According to PBE0-D3(BJ)//ωB97X-D3(BJ), the gas-phase ligand exchange Rh(hfac)(CO)2 + SiH2Cl2 → RhCl(CO)2 + SiH2ClOC(CF3)(CHC(CF3)(O)) (hfac: hexafluoroacetylacetonate) (remark: not checked against measurements) has a ΔH_rxn at 298 K of 111.2 kJ/mol.
At the r2SCAN+rVV10 level, 4H-SiC(0001), with one H on each top Si atom, after replacing 6.1 H per nm² by I (0.98 nm² cell) (remark: on the hexagonally stacked one of this polytype's two terraces) shows a mean Bader charge before modification of surface Si bonded to 1 I of the added atoms of 2.87 e, a mean atoms-in-molecules (AIM) Bader charge after the modification for surface Si having 1 added I in its coordination shell of 2.70 e, an average initial length of the Si–C back bonds left unbroken by the modification, for surface Si atoms that bond to 1 added I of 1.879 Å and a mean bond distance from surface Si carrying 1 added I to its back-bonded C neighbours, intact bonds, after modification of 1.880 Å.
According to r2SCAN+rVV10//rev-vdW-DF2, the reaction NiCp2(g) + SiCl4(g) + 3 H2(g) → NiSi(s) + 2 CpH(g) + 4 HCl(g) (remark: this method missed its lab check, putting depositions too far uphill) has an electronic contribution to the reaction energy of 1.64 eV, a thermodynamic driving force as ΔG of reaction at 200 °C, each gas at 1 bar of 0.87 eV, a thermodynamic driving force as ΔG of reaction at 300 °C, each gas at 1 bar of 0.68 eV and a thermodynamic driving force as ΔG of reaction at 400 °C, each gas at 1 bar of 0.50 eV.
According to rev-vdW-DF2, the reaction Si2Cl6* → 2 SiCl3* on Si-terminated NbSi2(10-12) precovered with 7.8 Cl per nm² (supercell area of 1.53 nm²) (remark: this method missed its lab check on clean surfaces' barriers; the surface itself rearranges; counts from the reactant's rearranged layer; the top may be too high, as its layer is in a higher form than the reactant's; only an estimate, as no saddle converged) has an energy of the activated complex relative to the reactant in the gas phase of 3.79 eV.
At the DFT-PBEsol level, P diffusion along the Σ11 [1-10] symmetric tilt boundary with a (113) boundary plane in fcc Rh (remark: the same calculation in r2SCAN missed its lab check) shows a diffusion barrier of the P_RhV_Rh pair along [1-10] of 1.18 eV, a diffusion barrier of the P_RhV_Rh pair along [33-2] of 1.39 eV, an activation energy for migration of the P interstitial or interstitialcy along [1-10] of 2.32 eV and an activation energy for migration of the P interstitial or interstitialcy along [33-2] of 2.87 eV.
According to PBE0-D3(BJ)//ωB97X-D3(BJ), the product complex (PC) for the ligand exchange MoO2Br2(g) + In(CH3)3(g) → MoO2(CH3)Br(g) + In(CH3)2Br(g) (singlet spin state) (remark: not checked against measurements) has a relative enthalpy at 298 K (vs. separated reactants) of -113.4 kJ/mol.
According to DFT-PBEsol, a Li substitutional on Ga in wurtzite gallium mononitride (charge q = 0, 2S = 2) (remark: from a small supercell, whose images affect the defect strongly; sensitive to a small gap between the defect's levels) has a Li self-force constant along the softest principal axis of 2.6 eV/Å², an intermediate principal value of the onsite force-constant tensor Φii of the lithium atom of 3.6 eV/Å² and a maximum principal value of the onsite force-constant tensor Φii of the lithium atom of 5.4 eV/Å².
At the harmonic transition-state theory on r2SCAN+rVV10//rev-vdW-DF2 level, N2H4(ads) → NH2NH(ads) + H(ads) on Mo(321) at a CO precoverage of 9.0 nm⁻² (supercell area of 1.11 nm²) (remark: the same calculation in rev-vdW-DF2 missed its lab check on clean surfaces' barriers; the layer rearranges into a lower form than its reference; the layer has a lower arrangement that the search missed; counts from the reactant's rearranged layer; the search may have missed a lower arrangement of the layer) shows a log10(k1/s⁻¹), forward step, T = 200 °C of 1.0, a log10(k1/s⁻¹), forward step, T = 300 °C of 3.1 and a log10(k1/s⁻¹), forward step, T = 400 °C of 4.6.
According to DFT (r2SCAN), V_Ga near the interface of Si3N4 on the polar faces of Al0.25Ga0.75N (interface 1, metal-polar (0001) surface of Al0.25Ga0.75N adjoining Si3N4: site 5.8 Å within Al0.25Ga0.75N, bonded to 4 N) (remark: one site in one model; the defect moves or rebonds away from this site; the same calculation in HSE06 missed its lab check) has a defect transition level (+3/0) above EV of Al0.25Ga0.75N of 0.30 eV.
According to harmonic transition-state theory on RPBE//rev-vdW-DF2, the reaction Si3H8* → SiH3SiH2SiH2* + H* on Si-terminated CoSi2(111) precovered with 1.3 iPr-amd per nm² (1.49 nm² cell, iPr-amd: N,N'-diisopropylacetamidinate) (remark: the reactant is unbound in this method, so this means little) has a log10(k1/s⁻¹), forward step, T = 200 °C of -4.9, a log10(k1/s⁻¹), forward step, T = 300 °C of -2.0 and a log10(k1/s⁻¹), forward step, T = 400 °C of 0.0.
According to TASK, an O vacancy near the interface of HfSiO4 on Si(001) (7.4 Å into the amorphous HfSiO4 from interface 2, the lower (001) face of Si against HfSiO4, at a site bonded to 1 Hf + 1 Si) (remark: one site in one model; a metastable level in HSE06; not converged with the cell's size; a lower structure may be missing; the same calculation in HSE06 missed its lab check) has a trap energy ET − EV for the +2/+1 transition, referenced to the Si valence band of 0.30 eV.
At the ωB97X-D3(BJ) level, the transition state of the gas-phase reaction HfCpCl3 + cyclo[OSiH2OSiH2OSiH2OSiH2] → Hf(OSiH2OSiH2OSiH2OSiH2(cyclo[CHCHCHCHCH]))Cl3 (singlet path; second reactant: a molecular model of a siloxane ring of four Si; surface modeled: silica) (remark: another of the model's groups binds in the highest saddle, which may lie too low) shows a Mayer bond order for the Si-O bond being cleaved of 0.87.
According to r2SCAN+rVV10, a zero-bias MIM junction of FE HfO2(001) (Pca2_1) with W(110) on both sides (8 cation planes thick, bcc W strained to fit the film, abrupt single-domain model, polarization counted from cubic fluorite, with 1 O added for each outermost cation at its top interface, polarized toward the top interface, planes counted from the interface that the polarization points away from) (remark: not checked against measurements) has a LDOS at EF (cation plane 7) of 0.0026 per eV per cation and a LDOS at EF (cation plane 8) of 0.058 per eV per cation.
According to DFT (r2SCAN), an O atom (bonded to 3 In and 1 Zn; 3.96 Å from the defect) at interstitial H (charge -1; as a hydroxyl; nearest metals Zn at 2.4 Å, Zn at 2.5 Å, In at 2.7 Å, In at 2.8 Å and In at 3.0 Å) in In-Zn-O in the amorphous phase (In:Zn at. ratio 2:1) (remark: not checked against measurements; a learned potential made the glass; metals trap two of the electrons, and in HSE06 such forms are almost never as stable as charge +1; includes a lasting rearrangement of the glass; without the cell's charged background, about 0.2 eV higher per unit of positive charge; with the core hole its sign may differ) has an initial-state chemical shift of the O 1s binding energy from its mean in the defect-free film of -0.26 eV and an initial-state contribution to the O 1s binding energy shift, referenced to the same atom with no defect present of 0.06 eV.
At the harmonic transition-state theory on rev-vdW-DF2 level, the surface reaction Ir(cyclo[C(CH2)CHCHCHCH])_ads → Ir_ads + cyclo[C(CH2)CHCHCHCH]_ads on Ir(100) (remark: this method missed its lab check on barriers; an adsorbate's ring lies on the surface, and has nearly left its metal) shows a log10(k1/s⁻¹), forward step, T = 200 °C of -2.6, a log10(k1/s⁻¹), forward step, T = 300 °C of 0.2 and a log10(k1/s⁻¹), forward step, T = 400 °C of 2.2.
At the HISS level, interstitial O in amorphous In-Ga-Zn oxide (In:Ga:Zn = 4:1:1) (at a site where it rests at charge 0 as a peroxide ion, with O bonded to Zn at 2.08 Å, In at 2.16 Å, and O bonded to In at 2.18 Å, In at 2.31 Å, Zn at 2.36 Å, Fermi level at the conduction band minimum, against ½O2) (remark: a learned potential made the glass; not checked against measurements, and a related check on crystals missed; one site in one model) shows a defect formation energy, q = -2 of -1.40 eV.
According to ωB97M-V/SMD//B3LYP-D4, Si–Sb bond cleavage in SiF3–SbH2 (cluster model of Sb-doped Si) by aqueous OH⁻ (explicit solvation by 3 further H2O, 1 mol dm⁻³ etchant, by an associative mechanism) (remark: this method missed its lab check) has a relative Gibbs energy of the post-reaction complex (25 °C, separated reactants as zero) of -148.8 kJ/mol.
At the RPBE on r2SCAN geometries level, Ta in solid solution in N3Nb4 (I4/mmm, #139) (chemical-potential range limited by precipitation of the pure elements or by vacancies forming spontaneously, without other compounds as competing phases) (remark: the same calculation in r2SCAN missed its lab check) shows an equilibrium activation energy for diffusion by the Nb vacancy mechanism, relative to its most stable site (Nb-rich limit) of 4.61 eV and an equilibrium Ea for Nb-vacancy-assisted diffusion from the ground-state site, N-rich of 3.24 eV.
According to DFT (LDA), (Na, B)-codoped w-ZnO with Na on 25% and B on 25% of cation sites (zero pressure, one Zn24Na12B12O48 SQS) (remark: not checked against measurements) has a static relative permittivity εr normal to c at constant strain of 9.19 and a static dielectric constant along c at fixed strain of 8.25.
According to hybrid DFT (HSE06), a defect pair of a C substitutional on O and a Si substitutional on Hf in o-hafnium(IV) oxide (Pca21, #29) (charge +1, spin 1/2, on the O site with 4 Hf at a mean 2.18 Å, about C1 symmetry, nucleus: Hf with 7 O at 2.03 to 2.27 Å, 3.47 Å from the atom with the most spin) (remark: the electron may be partly the host's own; the isotropic part lacks core polarization) has an A_iso(¹⁷⁷Hf) of 14.7 MHz and an axial part (A∥ − A_iso)/2 of the ¹⁷⁷Hf hyperfine tensor of 1.14 MHz.
According to r2SCAN+rVV10, the oxygen vacancy with an added hydrogen atom near the interface of amorphous HfO2 deposited on monolayer MoS2 (1.1 angstroms inside the HfO2 (amorphous) from interface 1) (remark: one site in one model; the passivant doesn't stay bonded at the defect; this method missed its lab check) has an O-H bond length, charge state +3 of 1.013 Å, a harmonic O-H stretch wavenumber, charge state +3 of 2769 cm^-1, a harmonic ω(O-D) at charge state +3 of 2016 cm^-1 and an anharmonic O-D stretching frequency, charge state +3 of 1733 cm^-1.
According to r2SCAN+rVV10, polar orthorhombic (Pca21) ZrO2 (clamped to the polar phase's (011) plane at 0% biaxial strain, in its own lowest orientation) has a V per cation of 33.90 Å3 and a mean in-plane stress (tensile positive) of -0.1 GPa.
At the DFT (r2SCAN) level, an O atom (bonded to 2 Ga and 2 Zn; 3.78 Å from the defect) at an O vacancy (charge 0; the missing O was bonded to 2 Ga and 1 Zn; nearest metals Ga at 1.4 Å, Zn at 1.7 Å, Ga at 1.8 Å, Zn at 3.3 Å and Ga at 3.5 Å) in amorphous Ga-Zn oxide (Ga:Zn = 2:1) (remark: not checked against measurements; a learned potential made the glass; with the core hole its sign may differ) shows an initial-state chemical shift of the O 1s binding energy from its mean in the defect-free film of -0.18 eV and an initial-state contribution to the O 1s binding energy shift, referenced to the same atom with no defect present of 0.00 eV.
At the DD-PBE0 on HSE06 geometries level, a defect pair of a Ca substitutional on Al and an Y substitutional on Al in wurtzite aluminium nitride (P63mc, #186) (charge +1, spin 1, about Cs symmetry, nucleus: Al with 4 N at 1.85 to 1.90 Å, 1.9 Å from the atom with the most spin, mean of 2 alike) shows an aluminum-27 nuclear quadrupole coupling eQV_zz/h of 6.61 MHz and an atomic spin population (Voronoi partitioning) of -0.005 electrons.
According to RPBE on r2SCAN geometries, vacancy-mediated Ir diffusion in columbium carbide (Fm-3m, #225) (replacing niobium, with a niobium-site vacancy as its partner) (remark: not checked against measurements; the ideal crystal is unstable in this method; activation energies built on it missed their lab check) has a migration barrier in all three dimensions of 3.97 eV and an energy of the highest solute–vacancy exchange transition state above the lowest-energy solute–vacancy pair of 2.09 eV.
At the LAK on r2SCAN geometries level, an O atom (bonded to 1 In and 2 Ga; 3.61 Å from the defect) at interstitial H (charge -1; as a hydroxyl; nearest metals Ga at 2.3 Å, Ga at 2.5 Å, In at 2.5 Å, In at 3.2 Å and In at 3.2 Å) in amorphous In-Ga oxide (In:Ga = 1:1) (remark: such values missed their lab check; a learned potential made the glass; metals trap two of the electrons, and in HSE06 such forms are almost never as stable as charge +1; includes a lasting rearrangement of the glass) shows an oxygen-17 quadrupolar coupling C_Q of 5.09 MHz.
According to harmonic transition-state theory on r2SCAN+rVV10//rev-vdW-DF2, the reaction Pt(CH3)2(CO)2* → Pt(CH3)(CO)2* + CH3* on Si-terminated PtSi(011) (axes b < a < c) precovered with 5.7 Cl per nm² (supercell area of 1.58 nm²) (remark: the same calculation in rev-vdW-DF2 missed its lab check on clean surfaces' barriers; the surface itself rearranges; may be too fast, as any rise to the separated fragments isn't counted) has a log10(k1/s⁻¹), forward step, T = 200 °C of -8.2, a log10(k1/s⁻¹), forward step, T = 300 °C of -4.8 and a log10(k1/s⁻¹), forward step, T = 400 °C of -2.4.
At the r2SCAN+rVV10//rev-vdW-DF2 level, the surface reaction Al(CH3)3* + ZrCl4* → Al(CH3)3Cl* + ZrCl3* on an Al-terminated (110) slab of D0_23 ZrAl3 (remark: the same calculation in rev-vdW-DF2 missed its lab check) shows an energy barrier measured from the isolated adsorbed reactants of 1.91 eV.
According to hybrid DFT (HSE06), interstitial H near the interface of nitrided SiO2 on Si0.75Ge0.25(110) strained to Si (amorphous SiO2 layer, 0.5 Å away from interface 1, bonded to 1 nitrogen when the charge is +1 and to 1 silicon when it is -1) (remark: one site in one model) has a M_tot (spin) for charge state -1 of 0.00 Bohr magnetons, a H–Si bond length, the shortest bond of the H atom, in charge state -1 of 1.509 Å and an IAO charge on the hydrogen atom (q = -1) of -0.18 e.
At the r2SCAN on r2SCAN+rVV10 geometries level, a freestanding (001)-oriented ZrO2 thin film 6 cation layers thick, cut from the ferroelectric orthorhombic Pca2_1 phase (polar direction [001], 1×2 periodicity, 2 each of OH⁻/H⁺ adsorbed on the positive/negative surface, 2 Zr-site Lu and 1 V_O, all per 53 Å² cell, dopants in the film's center) (remark: not checked against measurements; the doped film is only metastable; includes a rearrangement of a face) shows an E_sol, Lu from bixbyite Lu2O3, monoclinic ZrO2 given off of -0.056 eV per Lu.
According to PBE0-D4//rev-vdW-DF2, solid Al2(C7H17N2O)2(Me)4 (C7H17N2O has SMILES CN(C)CC([O-])CN(C)C) (molecular crystal, sp. gr. P-1, primitive cell with 1 formula unit, packing borrowed from the In analogue (hypothetical), fully ordered model of a disordered crystal) (remark: the same calculation in rev-vdW-DF2 missed its lab check on differences between like compounds; melting and decomposition are ignored; this method overstates metal-organics' vapor pressures, on average over tenfold) has a decimal logarithm of the saturated vapour pressure in Pa at 25 °C of 1.3, a decimal logarithm of the saturated vapour pressure in Pa at 75 °C of 3.8, a decimal logarithm of the saturated vapour pressure in Pa at 125 °C of 5.7, a decimal logarithm of the saturated vapour pressure in Pa at 175 °C of 7.1 and a subl. temp. (VP = 1 mmHg) of 312 K.
According to DFT (r2SCAN), the recoil ejection of WH from the surface of clean W(110) surface after addition of 10.6 H/nm² (whole WH group kicked away from the surface along its normal, ligands shared with neighbours included, 10 W-W, 2 W-H and 2 H-W surface bonds, W 1.06 Å below the topmost atom, 0.85 nm² slab cell at 0 K) has a mean Bader charge on the bonded H neighbors before the kick of -0.42 e and a mean Bader charge on the bonded W neighbors before the kick of 0.16 e.